crystal; space group; functional; remark; formation enthalpy [eV/atom]
C₆H₄Br₂O₂Te; Pc; r²SCAN+D3(BJ); -; -0.11
Ta₂Ti₂Cu₃; P3m1; DFT (PBEsol); -; -0.04
Cr₃Mo₃Ge₂; R32; MS1; doubtful: it includes the strain energy of another functional's geometry; -0.02
CoNiAl; P3m1; PET-OMat-S (machine-learned potential); -; -0.03